DFT results

HISS run on cubic BAs (F-43m), H interstitial defect, M_tot = 0 μ_B at q = +1, M_tot = 1 μ_B at q = 0 (remark: such values missed their lab check) finished: emission linewidth at 0 K for electron capture by the +1 charge state = 0.25 eV, emission linewidth at 0 K for hole capture by the 0 charge state = 0.18 eV
r2SCAN on r2SCAN+rVV10 geometries run on bare Cu(111), C atom (bonded to 4 C; one of 2 alike) of intact adsorbed 2,2,6,6-tetramethyl-3,5-heptanedione (enol), coverage 0.67 per nm² finished: ground-state Bader charge of C = 0.09 e, final-state Bader charge of C, including the core-hole charge = -0.99 e, Bader electrons gained by the adsorbate upon core-hole creation (overestimates the charge transfer) = 0.43, range of initial-state C 1s core-level shifts among like atoms (max − min) = 0.17 eV
PBEsol ΔSCF on r2SCAN+rVV10 geometries run on bare anatase TiO2(101), surface Ti atom (bonded to 5 O, and to O of the adsorbate; 0.7 Å below the adsorbate-free surface's top heavy atom) beside intact adsorbed CF3COOH, coverage 0.86 per nm² (remark: its lab check passed, but had no case like this; its calibration, in a metal, may not carry over; less sure for a transition metal in a compound) finished: Ti 2p3/2 binding energy (referenced to the vacuum level of the adsorbate-free surface, calibrated to one measured line) = 463.09 eV
ωB97X-D3(BJ) run on transition structure for formation of SiClF3 and BCl2F via gas-phase ligand exchange of SiF4 with BCl3, singlet PES finished: magnitude of the imaginary vibrational frequency = 116 cm-1, total Hirshfeld charge of the reactant 1 fragment = 0.00 e